* Y₂W (space group I4/mmm, No. 139), at 4 GPa: PBEsol (remark: doubtful: it relaxed to a cell whose proportions differ from the given one's by over 8%) average volume per atom 23.5 Å³ per atom
* Ge₅Se₃Te₂ (space group R-3m, No. 166): WC (remark: doubtful: the gap is so narrow that the bands may be crossed or inverted) calculated minimum direct band gap 0.135 eV
* ScHOSe (space group P21/m), on the lattice of LuHOSe: r2SCAN Hill shear modulus 26.81 GPa, isotropic Young's modulus in the Voigt–Reuss–Hill (VRH) scheme 67.81 GPa, Poisson's ratio from the Hill-averaged bulk and shear moduli 0.265, longitudinal acoustic velocity (polycrystalline average) 4.773 km/s, vt (polycrystal) 2.700 km/s
* In₃BN₂P₂ (space group P3m1, No. 156), at 6 GPa: PBEsol average DOS within approximately ±0.2 eV of the Fermi level 0.115 states/eV per atom